Calculations on Sr2TaN3 in C2/c with DFT-r2SCAN yield a formation energy per atom of -1.4 eV atom⁻¹.
Calculations on Cr2VS4 (chromium vanadium sulfide) in C2/m with DFT-r2SCAN yield a formation energy per atom of -1.2 eV atom⁻¹.
With r2SCAN+U, we obtain for ZnFeGaO4 (zinc iron gallium oxide) in Imma a formation energy per atom of -1.9 eV atom⁻¹.
With r2SCAN+rVV10, we obtain for Ag2Sn3Te4 (silver tin telluride) in C2/m a formation energy per atom of -0.2 eV atom⁻¹.